Simulation summary

| crystal | symmetry | theory | result |
|---|---|---|---|
| Sr2Ir3ZnSn4 | P-4m2 | r2SCAN meta-GGA | density 9.46 g/cm³ |
| C10H10O12Zn2 | P21/c | r2SCAN+rVV10 | field gradient Vzz (Zn) -2.49 ×10²¹ V/m²; field gradient's asymmetry (Zn) 0.92; quadrupole coupling size (Zn) 7.36 MHz; highest NQR line (Zn) 1.97 MHz |
| Ag3Zn13 | Amm2 | r2SCAN meta-GGA | mean Bader basin volume (Ag) 17.6 Å³; mean Bader basin volume (Zn) 14.1 Å³ |
| NiTi4(PO4)6 | R-3 | r2SCAN+U | mean Bader basin volume (Ni) 10.5 Å³; mean Bader basin volume (Ti) 6.8 Å³; mean Bader basin volume (P) 2.8 Å³; mean Bader basin volume (O) 15.6 Å³ |